Calculated properties

PBEsol predicts that substitutional Pt on the Ir site at the 1/2⟨110⟩ 60° dislocation in Ir in Fm-3m (1/2⟨110⟩(111) slip system, dislocation line along ⟨110⟩, one defect every 8.1 Å along the dislocation) has a dNN(Pt) at the dislocation core of 2.64 Å, a net charge of Pt at the dislocation core from Löwdin population analysis of 0.25 e, a distance r from the core center, most stable site of 4.2 Å and a Voronoi excess volume of its most favourable core site before segregation of 8.2 %. r2SCAN gives substitutional Pt on the Ru sublattice at an anti-phase boundary on (110) in AlRu in Pm-3m (R = 1/2[1-11], after in-plane sliding away from the ideal structure) a nearest-neighbour distance of Pt at the site closest to the fault plane of 2.577 Å, a nearest-neighbor distance of Pt far from the fault of 2.627 Å and a relaxation volume far from the fault of 1.0 Å3. PBEsol gives platinum replacing aluminum at the pure edge (1/2)⟨110⟩ dislocation in Al in Fm-3m (1/2⟨110⟩(111) slip system, dislocation line along ⟨112⟩, one defect every 9.8 Å along the dislocation) a distance between Pt and its closest neighboring atom in the bulk of 2.79 Å and a Lowdin charge of Pt, bulk of 0.47 e. PBEsol predicts that platinum replacing copper at the pure edge (1/2)⟨110⟩ dislocation in Cu in Fm-3m (1/2⟨110⟩(111) slip system, dislocation line along ⟨112⟩, one defect every 8.7 Å along the dislocation) has a distance between Pt and its closest neighboring atom in the bulk of 2.56 Å and a Lowdin charge of Pt, bulk of -0.26 e.